DFT results

Q: What does DFT-PBEsol give for Sn substituting for Al (next to 2 As and 2 Sb) in Ga3Al3As2Sb4 (P1) (1 in 6) (remark: doubtful)?
A: The energy of substitution is 0.72 eV.

Q: What does DFT-r2SCAN give for Sn_Bi in CaMg2Bi2 (#164) (on 1 of 12 sublattice sites)?
A: The energy of substitution is 1.10 eV.